First-principles data

Task: estimate the r2SCAN result for TlSbF₆ (R3̄m).
Answer: electrons per atom (filled shells, Sb 5p) 0.8, band centre from the valence band top (filled shells, Sb 5p) -4.79 eV, electrons per atom (filled shells, F 2p) 5.6 and band centre from the valence band top (filled shells, F 2p) -2.72 eV

Task: estimate the r²SCAN+rVV10 result for CeNdBr5 (P21/m).
Answer: formation energy -2.12 eV per atom

Q: What does r2SCAN give for YScNi₂Ga₂ (P3̄m1)?
A: The absorption of a small sphere in water (400 to 700 nm) is 22 μm²/μm³ and the absorption of a small sphere in water (700 to 1350 nm) is 5.9 μm²/μm³.

Q: What does r²SCAN with spin–orbit coupling give for C₂₆H₃₉Cl₂N₂O₄Sc (C2)?
A: The valence spin splitting is 0.00 meV and the conduction spin splitting is 1 meV.